Relaxed structures from a DFT study of a Ga vacancy near the interface of SiO2 on GaN(1-100)

They can include metastable forms and reference structures, such as a clean host or a free molecule. Learned potentials proposed many of the starting structures, and made any amorphous part.

A periodic cell (Ga79H4N80O70Si35, net moment 1 μB), relaxed in HSE06:
268
Lattice="12.7344 0 0 0 10.3688 0 -0.7418 0.9081 25.2844" pbc="T T T"
N 10.892 4.698 0.393
Ga 10.902 2.725 0.588
N 1.418 4.747 0.626
N 4.58 4.836 0.63
Ga 10.923 7.937 0.642
Ga 1.406 8.046 0.592
N 10.855 9.888 0.642
N 1.472 10.032 0.597
Ga 1.412 2.793 0.68
N 7.709 4.61 0.672
Ga 7.735 8.014 0.686
Ga 4.606 2.88 0.808
Ga 4.559 8.053 0.805
N 4.627 10.009 0.83
Ga 7.747 2.707 0.947
N 7.701 9.984 0.905
Ga 12.481 5.436 1.371
Ga 12.523 0.235 1.478
N 12.517 2.178 1.561
Ga 9.341 5.352 1.577
Ga 2.974 5.476 1.586
N 9.34 7.313 1.608
N 12.553 7.376 1.567
Ga 9.35 0.214 1.721
Ga 2.993 0.283 1.689
N 9.418 2.148 1.725
N 2.986 2.234 1.685
Ga 6.187 5.415 1.655
N 2.921 7.419 1.673
N 6.162 7.364 1.686
Ga 6.155 0.269 1.837
N 6.123 2.206 1.837
N -0.012 4.709 3.193
Ga 12.503 2.782 3.409
N 2.973 4.811 3.433
N 9.287 4.761 3.366
Ga 9.314 7.944 3.436
Ga 12.575 8.008 3.387
N 12.539 9.977 3.366
Ga 2.973 2.853 3.502
Ga 9.382 2.885 3.513
N 6.145 4.804 3.499
Ga 2.955 8.025 3.498
Ga 6.16 7.993 3.522
N 9.35 9.92 3.522
N 2.972 9.981 3.499
Ga 6.165 2.859 3.609
N 6.152 9.945 3.61
Ga 1.362 0.247 4.37
Ga 7.774 0.232 4.45
Ga 10.959 0.21 4.374
N 1.361 2.201 4.382
N 10.964 2.178 4.41
Ga 1.375 5.447 4.359
Ga 4.558 5.441 4.398
Ga 7.821 5.408 4.366
N 1.362 7.385 4.416
N 4.54 7.388 4.428
N 7.758 7.362 4.424
N 10.965 7.619 4.396
Ga 4.548 0.249 4.455
N 4.542 2.203 4.457
N 7.785 2.182 4.451
Ga 1.364 2.83 6.217
Ga 10.939 2.771 6.233
N 1.367 4.793 6.196
N 4.555 4.794 6.24
N 7.754 4.784 6.232
Ga 7.752 8.01 6.249
N 1.372 9.975 6.214
N 10.952 9.971 6.236
Ga 4.555 2.84 6.27
Ga 7.767 2.828 6.264
Ga 1.378 8.027 6.25
Ga 4.548 8.019 6.266
Ga 10.955 8.017 6.29
N 4.546 9.969 6.274
N 7.757 9.958 6.276
N 10.936 4.696 6.495
N 2.951 2.198 7.148
Ga 2.962 5.433 7.143
Ga 6.161 5.425 7.146
N -0.205 2.181 7.163
N 6.162 2.196 7.166
N 9.349 2.179 7.19
Ga -0.164 5.448 7.181
Ga 9.295 5.437 7.184
N -0.188 7.386 7.216
N 2.952 7.385 7.204
N 6.147 7.376 7.169
N 9.357 7.376 7.168
Ga -0.197 10.6 7.165
Ga 2.952 10.612 7.163
Ga 6.151 10.607 7.161
Ga 9.351 10.597 7.165
Ga -0.222 2.831 8.985
Ga 2.961 2.835 8.97
Ga 6.164 2.839 8.992
Ga 9.34 2.83 9.024
N -0.212 4.792 9.014
N 2.953 4.794 8.975
N 6.167 4.793 8.993
N 9.341 4.783 9.022
Ga 6.141 8.014 9.005
Ga 9.364 8.015 9.003
N -0.203 9.963 8.998
N 2.955 9.97 8.992
N 6.144 9.964 8.985
N 9.352 9.968 8.998
Ga -0.175 8.018 9.076
Ga 2.958 8.025 9.06
N 1.37 2.177 9.866
N 4.565 2.184 9.868
N 10.934 2.2 9.942
Ga 4.558 5.439 9.879
Ga 1.381 5.455 9.925
N 7.759 7.357 9.867
Ga 1.381 10.581 9.941
Ga 4.551 10.592 9.909
Ga 7.734 10.622 9.877
Ga 10.945 10.608 9.912
N 7.738 2.209 9.954
Ga 7.755 5.404 9.951
Ga 10.927 5.411 9.959
N 4.549 7.389 9.982
N 10.953 7.365 9.956
N 1.405 7.399 10.087
Ga 1.376 2.868 11.643
Ga 4.552 2.844 11.667
N 1.363 4.831 11.729
N 4.559 4.801 11.681
Ga 7.769 8.034 11.651
N 4.531 9.956 11.727
N 7.719 9.978 11.675
N 10.947 9.952 11.726
Ga 7.711 2.83 11.816
Ga 10.94 2.847 11.78
N 7.782 4.773 11.807
N 10.905 4.795 11.81
Ga 4.574 8.022 11.847
Ga 10.956 8.004 11.779
N 1.384 9.931 11.763
Ga 1.413 8.012 12.024
N 2.95 2.225 12.52
N -0.165 2.146 12.614
N 9.336 2.144 12.64
N 6.248 7.33 12.612
N 9.318 7.42 12.65
Ga 9.323 10.58 12.592
N 6.088 2.137 12.722
Ga 2.986 5.407 12.664
Ga 6.142 5.374 12.659
Ga -0.204 10.545 12.694
Ga 6.132 10.543 12.666
Ga 2.961 10.613 12.719
Ga -0.215 5.367 12.756
Ga 9.339 5.439 12.816
N -0.243 7.322 12.909
N 3.102 7.366 13.107
H 9.365 2.415 13.623
Si 0.038 2.759 14.246
Si 2.894 2.855 14.164
O 2.886 4.439 14.16
O 5.977 4.401 14.183
O 6.094 9.532 14.185
O 9.159 9.771 14.187
H 2.885 10.277 14.2
Si 5.752 2.831 14.328
O -0.185 4.337 14.253
Si 6.371 7.964 14.256
Si 9.215 8.179 14.255
O -0.23 9.612 14.265
Si 12.147 8.076 14.514
O 9.453 5.039 14.591
O 1.506 2.294 14.78
O 4.271 2.342 14.817
O 5.211 7.075 14.944
Si 3.635 7.48 14.887
O 7.828 7.601 14.889
O 10.603 7.755 14.935
O 11.649 1.93 15.053
O 6.669 2.151 15.432
O 3.692 8.913 15.681
O 2.849 6.448 15.842
O 0.159 7.388 15.758
Si 9.349 4.716 16.162
O 7.89 4.139 16.511
Si 11.361 2.304 16.594
O 10.375 3.547 16.592
Si 7.261 2.707 16.823
O 8.24 1.49 17.147
O 9.6 5.881 17.249
O 0.024 2.728 17.264
Si 3.895 9.161 17.287
O 10.769 1.041 17.4
Si 0.093 7.589 17.377
Si 2.782 6.415 17.473
O 0.397 9.163 17.583
O 2.791 10.291 17.644
O 1.242 6.589 17.928
O 3.627 7.707 17.96
O 5.281 9.626 18.005
O 6.281 2.958 18.062
Si 9.359 1.086 18.193
O 3.412 5.098 18.153
O 11.477 7.288 18.183
Si 1.439 9.99 18.481
Si 10.111 6.547 18.622
Si 0.429 2.508 18.809
O 9.031 10.032 18.796
O 0.815 0.97 19.057
O 1.64 3.469 19.117
O 8.939 7.525 19.136
O 9.417 2.24 19.325
Si 3.097 4.033 19.342
O 4.145 2.82 19.387
Si 5.728 2.568 19.517
Si 5.627 9.855 19.6
O 1.842 9.012 19.675
O 6.033 1.027 19.835
O 11.95 2.938 19.76
Si 8.555 8.913 19.838
O 10.428 5.609 19.926
O 6.941 8.997 20.043
Si 10.595 2.399 20.426
O 4.313 9.566 20.522
O 6.384 3.427 20.727
O 3.118 4.689 20.807
Si 2.918 8.782 20.835
O 3.312 7.241 20.915
O 10.891 0.919 20.962
O 8.159 5.331 21.142
O 5.471 5.823 21.218
O 9.424 9.109 21.206
Si 9.758 5.086 21.315
O 10.087 3.506 21.476
Si 6.686 4.792 21.532
Si 3.875 5.893 21.529
O 12.059 8.996 21.771
Si 10.712 9.917 21.791
O 2.061 9.16 22.139
O 10.34 5.77 22.695
Si 0.583 9.296 22.784
O 3.477 5.798 23.106
O 0.318 10.879 23.117
O 6.7 4.677 23.152
O 10.524 10.419 23.308
O 2.637 0.888 23.848
O 8.213 11.046 23.831
O 8.262 6.609 23.923
O 5.433 11.077 23.894
Si 9.863 6.462 24.091
O 5.626 6.819 24.11
O 0.552 8.433 24.144
Si 6.895 5.853 24.238
Si 9.747 1.034 24.285
Si 1.106 1.288 24.259
O 10.1 2.593 24.361
O 0.799 2.848 24.365
Si 4.042 6.619 24.367
O 10.439 7.914 24.371
Si 4.036 1.301 24.506
O 3.475 8.094 24.529
H 7.022 8.734 24.456
Si 6.864 1.174 24.551
O 4.073 2.893 24.552
O 6.954 2.744 24.67
H 0.74 5.97 24.94

A periodic cell (Ga79H4N80O70Si35, charge -1, net moment 2 μB), relaxed in HSE06:
268
Lattice="12.7344 0 0 0 10.3688 0 -0.7418 0.9081 25.2844" pbc="T T T"
N 10.888 4.696 0.388
Ga 10.9 2.721 0.597
N 1.414 4.745 0.633
N 4.576 4.835 0.632
Ga 10.919 7.933 0.649
Ga 1.402 8.043 0.603
N 10.854 9.885 0.644
N 1.471 10.031 0.602
Ga 1.408 2.791 0.694
N 7.693 4.605 0.656
Ga 7.731 8.012 0.692
Ga 4.606 2.878 0.818
Ga 4.556 8.049 0.816
N 4.625 10.007 0.835
N 7.698 9.982 0.907
Ga 7.749 2.706 0.956
Ga 12.475 5.431 1.383
Ga 12.521 0.234 1.493
N 12.514 2.176 1.566
Ga 9.326 5.348 1.569
Ga 2.969 5.471 1.601
N 9.335 7.31 1.604
N 12.549 7.373 1.568
Ga 9.349 0.209 1.732
Ga 2.991 0.28 1.7
N 9.417 2.139 1.724
N 2.986 2.231 1.691
Ga 6.185 5.408 1.667
N 2.918 7.417 1.677
N 6.16 7.359 1.689
Ga 6.154 0.267 1.846
N 6.123 2.204 1.841
N -0.01 4.701 3.193
N 9.241 4.739 3.324
Ga 12.49 2.78 3.427
N 2.967 4.808 3.441
Ga 9.316 7.931 3.444
Ga 12.572 8.002 3.398
N 12.539 9.971 3.369
Ga 2.968 2.851 3.514
Ga 9.389 2.882 3.522
N 6.135 4.8 3.504
Ga 2.95 8.018 3.509
Ga 6.162 7.985 3.532
N 9.35 9.909 3.524
N 2.971 9.975 3.504
Ga 6.168 2.857 3.618
N 6.151 9.938 3.613
Ga 1.359 0.243 4.378
Ga 10.957 0.213 4.389
N 1.36 2.195 4.385
N 10.961 2.167 4.416
Ga 1.359 5.435 4.381
Ga 4.553 5.434 4.408
Ga 7.829 5.394 4.375
N 1.361 7.377 4.42
N 4.538 7.382 4.432
N 7.757 7.353 4.426
N 10.965 7.614 4.393
Ga 4.548 0.244 4.461
Ga 7.777 0.224 4.457
N 4.542 2.197 4.46
N 7.784 2.171 4.452
Ga 1.358 2.83 6.224
Ga 10.945 2.887 6.234
N 1.373 4.787 6.209
N 4.559 4.792 6.249
N 7.763 4.778 6.236
N 1.372 9.966 6.217
N 10.955 9.951 6.237
Ga 4.558 2.838 6.275
Ga 7.78 2.828 6.267
N 10.952 4.757 6.347
Ga 1.369 8.013 6.262
Ga 4.55 8.011 6.272
Ga 7.767 7.996 6.257
Ga 10.959 7.986 6.291
N 7.762 9.949 6.28
N 4.549 9.963 6.278
N 2.955 2.192 7.149
Ga 2.954 5.426 7.147
Ga 6.18 5.418 7.145
Ga 9.391 5.396 7.136
N -0.205 2.176 7.159
N 6.165 2.19 7.166
N 9.357 2.175 7.185
Ga 12.492 5.406 7.152
N -0.184 7.373 7.224
N 2.956 7.381 7.208
N 6.15 7.372 7.171
N 9.359 7.365 7.172
Ga -0.205 10.605 7.159
Ga 2.951 10.607 7.162
Ga 6.158 10.603 7.159
Ga 9.365 10.603 7.158
Ga -0.221 2.841 8.971
Ga 2.962 2.833 8.967
Ga 6.171 2.837 8.988
Ga 9.348 2.84 9.007
N -0.193 4.792 9.034
N 2.961 4.791 8.983
N 6.169 4.79 8.997
N 9.337 4.783 9.028
Ga 6.147 8.011 9.002
Ga 9.368 8.005 8.991
N -0.201 9.958 8.997
N 2.958 9.967 8.994
N 6.147 9.962 8.986
N 9.355 9.963 8.996
Ga -0.175 8.009 9.065
Ga 2.959 8.021 9.059
N 1.373 2.175 9.866
N 4.569 2.183 9.868
N 10.937 2.197 9.939
Ga 4.563 5.436 9.875
Ga 7.767 5.401 9.939
Ga 10.931 5.4 9.942
Ga 1.38 5.451 9.923
N 7.76 7.357 9.87
Ga 1.38 10.581 9.933
Ga 4.554 10.591 9.903
Ga 7.742 10.621 9.869
Ga 10.948 10.608 9.903
N 7.743 2.206 9.952
N 4.553 7.388 9.984
N 10.955 7.361 9.956
N 1.41 7.398 10.093
Ga 1.379 2.871 11.635
Ga 7.772 8.033 11.645
Ga 4.555 2.846 11.66
N 1.372 4.833 11.738
N 4.564 4.803 11.684
N 4.534 9.957 11.727
N 7.722 9.978 11.674
N 10.95 9.951 11.724
Ga 7.718 2.832 11.803
Ga 10.943 2.848 11.767
N 7.783 4.774 11.81
N 10.908 4.795 11.813
Ga 4.579 8.022 11.842
Ga 10.957 8.002 11.768
N 1.388 9.932 11.762
Ga 1.413 8.012 12.011
N 2.953 2.228 12.521
N -0.161 2.147 12.614
N 9.34 2.145 12.636
N 6.251 7.332 12.616
Ga 9.328 10.581 12.584
N 6.092 2.139 12.719
Ga -0.212 5.366 12.749
Ga 2.991 5.406 12.665
Ga 6.148 5.373 12.656
N 9.321 7.421 12.651
Ga -0.202 10.545 12.686
Ga 6.136 10.545 12.659
Ga 2.963 10.615 12.712
Ga 9.343 5.438 12.806
N -0.241 7.323 12.909
N 3.109 7.367 13.111
H 9.368 2.417 13.617
Si 0.043 2.762 14.239
Si 2.9 2.856 14.161
O 2.9 4.44 14.167
O 5.978 4.404 14.186
Si 9.22 8.183 14.249
O 6.097 9.538 14.186
O 9.166 9.775 14.184
H 2.888 10.285 14.196
Si 5.755 2.833 14.319
O -0.181 4.341 14.257
Si 6.376 7.97 14.254
O -0.229 9.617 14.265
Si 12.148 8.079 14.505
O 9.445 5.045 14.593
O 1.511 2.3 14.782
O 4.276 2.341 14.819
Si 3.639 7.483 14.879
O 7.832 7.611 14.892
O 10.606 7.759 14.937
O 5.217 7.086 14.955
O 11.656 1.934 15.055
O 6.678 2.155 15.425
O 3.687 8.915 15.682
O 2.854 6.454 15.841
O 0.16 7.394 15.755
Si 9.346 4.722 16.159
O 7.89 4.146 16.523
Si 11.36 2.31 16.59
O 10.37 3.55 16.592
Si 7.256 2.712 16.817
O 8.232 1.495 17.156
O 0.018 2.737 17.271
O 9.601 5.884 17.25
Si 3.895 9.163 17.283
O 10.766 1.048 17.398
Si 0.094 7.593 17.371
Si 2.783 6.42 17.469
O 0.397 9.167 17.584
O 2.794 10.294 17.648
O 1.242 6.594 17.926
O 6.261 2.958 18.047
O 3.626 7.711 17.963
O 5.282 9.627 18.003
Si 9.359 1.094 18.193
O 3.41 5.103 18.154
O 11.479 7.292 18.182
Si 1.44 9.993 18.481
Si 10.113 6.552 18.62
Si 0.427 2.512 18.813
O 9.033 10.041 18.8
O 0.816 0.974 19.057
O 1.638 3.473 19.117
O 8.941 7.533 19.132
O 9.419 2.25 19.323
Si 3.093 4.041 19.345
O 4.14 2.827 19.394
Si 5.724 2.572 19.509
Si 5.626 9.859 19.597
O 1.842 9.016 19.676
O 6.03 1.032 19.828
O 11.952 2.94 19.77
Si 8.557 8.92 19.838
O 10.427 5.616 19.925
O 6.942 9.003 20.04
Si 10.593 2.404 20.43
O 4.313 9.573 20.519
O 6.391 3.432 20.71
O 3.106 4.7 20.807
Si 2.917 8.788 20.839
O 3.316 7.249 20.918
O 10.885 0.922 20.962
O 8.155 5.338 21.132
O 5.464 5.82 21.209
O 9.425 9.111 21.206
Si 9.755 5.095 21.315
O 10.082 3.514 21.474
Si 6.684 4.795 21.525
Si 3.871 5.898 21.535
O 12.06 9.005 21.772
Si 10.711 9.921 21.797
O 2.059 9.168 22.139
O 10.339 5.778 22.69
Si 0.581 9.304 22.791
O 6.694 4.669 23.14
O 3.466 5.802 23.107
O 0.318 10.887 23.119
O 10.52 10.425 23.308
O 8.21 11.049 23.833
O 2.635 0.889 23.851
O 8.256 6.594 23.909
O 5.43 11.08 23.895
Si 9.857 6.461 24.095
O 5.618 6.813 24.086
O 0.55 8.439 24.146
Si 6.885 5.845 24.232
Si 9.743 1.035 24.295
Si 1.105 1.29 24.271
O 10.099 2.593 24.36
O 0.8 2.85 24.372
Si 4.038 6.618 24.374
O 10.423 7.918 24.367
Si 4.033 1.301 24.516
O 3.477 8.096 24.531
H 7.01 8.73 24.46
Si 6.861 1.176 24.559
O 4.067 2.893 24.557
O 6.948 2.746 24.673
H 0.738 5.966 24.947

A periodic cell (Ga79H4N80O70Si35, charge -2, net moment 1 μB), relaxed in HSE06:
268
Lattice="12.7344 0 0 0 10.3688 0 -0.7418 0.9081 25.2844" pbc="T T T"
N 10.893 4.695 0.394
Ga 10.91 2.724 0.604
N 1.432 4.749 0.597
N 4.588 4.832 0.632
Ga 1.401 8.034 0.609
N 10.855 9.877 0.646
N 1.474 10.025 0.602
Ga 1.4 2.806 0.701
N 7.697 4.602 0.657
Ga 10.935 7.919 0.659
Ga 7.74 8.002 0.703
Ga 4.603 2.875 0.825
Ga 4.557 8.041 0.823
N 4.627 10.003 0.84
N 7.7 9.973 0.913
Ga 7.756 2.705 0.966
Ga 12.522 0.236 1.504
Ga 12.512 5.393 1.48
N 12.513 2.166 1.562
Ga 9.349 5.337 1.586
Ga 2.959 5.454 1.607
N 9.342 7.304 1.611
N 12.561 7.371 1.563
Ga 9.355 0.205 1.738
Ga 2.989 0.281 1.705
N 9.42 2.132 1.728
N 2.986 2.229 1.692
Ga 6.191 5.399 1.677
N 2.924 7.408 1.675
N 6.164 7.353 1.694
N 6.125 2.201 1.844
Ga 6.156 0.264 1.851
N -0.065 4.735 3.22
N 9.194 4.722 3.325
Ga 12.497 2.884 3.416
N 2.995 4.809 3.446
Ga 9.319 7.924 3.448
Ga 12.575 7.977 3.396
N 12.538 9.955 3.371
Ga 2.956 2.862 3.514
Ga 9.4 2.881 3.527
N 6.13 4.797 3.514
Ga 2.945 8.007 3.509
Ga 6.161 7.981 3.535
N 9.351 9.903 3.53
N 2.97 9.968 3.505
Ga 6.167 2.855 3.622
N 6.151 9.934 3.618
Ga 1.294 5.397 4.314
Ga 1.351 0.247 4.37
Ga 10.966 0.222 4.382
N 1.359 2.186 4.387
N 10.969 2.163 4.415
Ga 4.545 5.431 4.405
Ga 7.816 5.388 4.378
N 1.366 7.366 4.418
N 4.541 7.382 4.436
N 7.755 7.35 4.432
N 10.966 7.614 4.397
Ga 4.542 0.243 4.458
Ga 7.779 0.221 4.457
N 4.54 2.192 4.461
N 7.781 2.163 4.458
Ga 1.354 2.831 6.209
Ga 10.944 2.883 6.221
N 1.368 4.783 6.199
N 7.754 4.775 6.248
Ga 1.366 8.002 6.244
N 10.951 9.947 6.239
N 1.37 9.958 6.217
Ga 4.553 2.836 6.269
Ga 7.777 2.824 6.265
N 4.556 4.789 6.256
Ga 4.546 8.009 6.268
Ga 7.763 7.993 6.256
Ga 10.957 7.982 6.287
N 7.758 9.944 6.285
N 4.546 9.96 6.281
N 10.934 4.74 6.392
Ga 2.939 5.42 7.129
Ga 6.171 5.415 7.145
Ga 9.38 5.392 7.143
Ga 12.492 5.398 7.132
N -0.207 2.17 7.161
N 2.952 2.188 7.152
N 6.16 2.188 7.171
N 9.35 2.169 7.19
N -0.185 7.368 7.223
N 2.953 7.377 7.21
N 6.146 7.37 7.176
N 9.355 7.363 7.177
Ga -0.206 10.602 7.15
Ga 2.943 10.605 7.153
Ga 6.154 10.602 7.154
Ga 9.364 10.6 7.153
Ga -0.225 2.844 8.96
Ga 2.956 2.834 8.959
Ga 6.167 2.837 8.984
Ga 9.345 2.84 9
N -0.195 4.792 9.038
N 2.956 4.792 8.983
N 6.164 4.79 9.006
N 9.326 4.782 9.045
Ga 2.955 8.02 9.05
Ga 6.142 8.011 8.999
Ga 9.364 8.004 8.987
N -0.204 9.955 8.998
N 2.955 9.966 8.995
N 6.144 9.962 8.989
N 9.351 9.961 9
Ga -0.178 8.005 9.054
N 1.369 2.175 9.866
N 4.564 2.183 9.87
N 10.935 2.198 9.939
Ga 1.376 5.45 9.917
Ga 4.555 5.436 9.87
Ga 7.759 5.402 9.943
Ga 10.93 5.399 9.933
N 7.755 7.358 9.874
Ga 1.376 10.582 9.925
Ga 4.549 10.593 9.897
Ga 7.739 10.623 9.865
Ga 10.946 10.609 9.896
N 7.738 2.207 9.956
N 4.548 7.389 9.986
N 10.952 7.36 9.957
N 1.407 7.398 10.093
Ga 1.376 2.874 11.629
Ga 7.769 8.036 11.643
Ga 4.55 2.849 11.655
N 1.37 4.835 11.74
N 4.56 4.806 11.686
N 4.53 9.959 11.728
N 7.718 9.98 11.676
N 10.947 9.953 11.725
Ga 7.715 2.834 11.8
Ga 10.939 2.851 11.759
N 7.778 4.776 11.82
N 10.906 4.797 11.815
Ga 4.575 8.024 11.836
Ga 10.954 8.004 11.761
N 1.385 9.934 11.761
Ga 1.407 8.013 11.999
N 2.949 2.231 12.521
N 9.338 2.147 12.636
N -0.164 2.15 12.614
N 6.247 7.335 12.619
Ga 9.325 10.584 12.58
N 6.088 2.143 12.722
Ga -0.215 5.367 12.744
Ga 2.987 5.407 12.662
Ga 6.142 5.375 12.656
N 9.319 7.425 12.652
Ga -0.204 10.547 12.681
Ga 6.132 10.548 12.655
Ga 2.959 10.617 12.707
Ga 9.342 5.44 12.803
N -0.244 7.326 12.908
N 3.107 7.369 13.112
H 9.367 2.419 13.617
Si 0.041 2.766 14.235
Si 2.896 2.859 14.158
O 2.898 4.443 14.168
O 5.97 4.407 14.191
Si 9.218 8.188 14.247
O 6.095 9.544 14.188
O 9.165 9.78 14.184
H 2.883 10.293 14.193
Si 5.749 2.836 14.318
O -0.183 4.344 14.258
Si 6.374 7.975 14.253
O -0.232 9.621 14.265
Si 12.146 8.083 14.5
O 9.455 5.055 14.597
O 1.508 2.304 14.783
O 4.271 2.343 14.822
Si 3.637 7.486 14.872
O 7.83 7.617 14.893
O 10.604 7.766 14.939
O 5.216 7.094 14.96
O 11.655 1.939 15.056
O 6.671 2.161 15.427
O 3.679 8.918 15.679
O 2.852 6.456 15.837
O 0.158 7.398 15.753
Si 9.354 4.728 16.16
O 7.897 4.15 16.517
Si 11.364 2.313 16.591
O 10.381 3.559 16.599
Si 7.256 2.72 16.815
O 8.233 1.505 17.155
O 0.025 2.728 17.273
O 9.602 5.886 17.258
Si 3.896 9.163 17.279
O 10.765 1.051 17.396
Si 0.094 7.596 17.367
Si 2.784 6.421 17.462
O 0.4 9.169 17.583
O 2.796 10.295 17.648
O 1.243 6.595 17.92
O 6.264 2.974 18.045
O 3.63 7.709 17.957
O 5.285 9.626 17.994
O 3.408 5.101 18.145
Si 9.359 1.103 18.195
O 11.482 7.294 18.181
Si 1.445 9.988 18.485
Si 10.116 6.556 18.627
Si 0.433 2.506 18.816
O 9.028 10.05 18.798
O 0.819 0.968 19.063
O 1.649 3.462 19.114
O 8.944 7.543 19.128
O 9.424 2.262 19.319
Si 3.096 4.05 19.347
O 4.152 2.844 19.406
Si 5.735 2.582 19.51
Si 5.629 9.864 19.589
O 1.852 9.002 19.669
O 6.039 1.037 19.807
O 11.959 2.941 19.769
Si 8.559 8.927 19.84
O 10.432 5.626 19.933
O 6.943 9.007 20.035
Si 10.596 2.409 20.432
O 4.312 9.592 20.507
O 6.415 3.426 20.71
O 3.092 4.724 20.799
Si 2.925 8.796 20.841
O 10.883 0.923 20.949
O 3.347 7.264 20.925
O 8.163 5.341 21.131
O 5.467 5.801 21.202
O 9.428 9.118 21.202
Si 9.762 5.105 21.329
O 10.09 3.52 21.472
Si 6.695 4.79 21.534
Si 3.878 5.902 21.544
O 12.066 9.018 21.766
Si 10.715 9.929 21.802
O 2.06 9.184 22.129
O 10.351 5.782 22.697
Si 0.585 9.319 22.794
O 6.702 4.657 23.141
O 3.468 5.801 23.108
O 0.324 10.9 23.115
O 10.522 10.441 23.303
O 8.208 11.041 23.835
O 2.639 0.885 23.854
O 8.263 6.577 23.896
O 5.43 11.075 23.898
Si 9.864 6.456 24.117
O 5.625 6.798 24.067
O 0.56 8.45 24.139
Si 6.893 5.837 24.239
Si 9.739 1.034 24.307
Si 1.109 1.293 24.282
O 10.084 2.593 24.36
O 0.81 2.852 24.377
Si 4.048 6.613 24.383
O 10.406 7.929 24.356
Si 4.035 1.296 24.525
O 3.497 8.096 24.526
H 7.01 8.715 24.471
Si 6.861 1.169 24.568
O 4.071 2.888 24.561
O 6.944 2.738 24.681
H 0.764 5.965 24.912
